Calculations on an In atom (bonded to 5 O at 2.04 to 2.38 Å) in low-density a-InGaZnO4 (ρ = 4.75 g/cm³) (defect-free, quenched sample 2) with HSE06 on r2SCAN geometries (remark: such values missed their lab check, which had only other elements; a learned potential made the glass) yield a quadrupole coupling C_Q of ¹¹⁵In of -199 MHz.